First-principles data

crystal	symmetry	system	theory	result
AgMnAs	P4/nmm, no. 129	-	r²SCAN+rVV10	mass density 6.96 g cm⁻³; energy relative to competing phases 101 meV atom⁻¹; E_coh 3.44 eV atom⁻¹
AuBa2O3	C2/m, no. 12	-	r²SCAN	mass density 7.66 g cm⁻³; E_coh 4.74 eV atom⁻¹
Na2KB3O6	Cc, no. 9	no spin	r²SCAN	mass density 2.46 g cm⁻³; E_coh 5.65 eV atom⁻¹
YTl2NaCl6	Fm-3m, no. 225	-	r²SCAN+rVV10	mass density 4.28 g cm⁻³; energy relative to competing phases 47 meV atom⁻¹; E_coh 3.78 eV atom⁻¹